Simulation summary

Calculations on a 2D slab of 2H-cadmium iodide (2-layer slab) with LDA yield an ionization potential of 6.3 eV. With PBE, we obtain for a (0001)-cut slab of alumina (~9 Å thick, outermost Al replaced by Sc) an ionization potential of 2.8 eV.